{"formula": "Ge dangling bond (backed by three Si) with added OH near the interface of SiO2 on relaxed Si0.75Ge0.25(001)", "case": "0.6 Å into the Si0.75Ge0.25 from interface 2", "xc": "r2SCAN", "remark": "one site in one model; the site was built around H, so may be tight; a lower structure may be missing; not checked against measurements", "passivation reaction energy (negative if exothermic) exchanging atoms with O2 molecules and H2 molecules at a Fermi level at mid-gap of Si0.75Ge0.25 [eV]": -3.03, "reaction energy of passivation by H2O with 1/2 H2 released (negative if exothermic), EF at mid-gap of Si0.75Ge0.25 [eV]": -0.55}